| Crystal | Symmetry | Theory | Maximum local magnetic moment [μB] | Saturation magnetization [T] | Energy advantage of parallel spin alignment over the best alternative arrangement [meV per magnetic atom] | measured |
|---|---|---|---|---|---|---|
| gamma-FeO(OH) | Cmc21, no. 36 | r2SCAN+U | 3.97 | 0.00 | -105 | FeO(OH) (α (goethite), Pnma): ordered moment 4 μB (for Fe); FeO(OH) (goethite, Pnma): saturation magnetisation 0.0025 T (weak parasitic ferromagnetism, approximate) |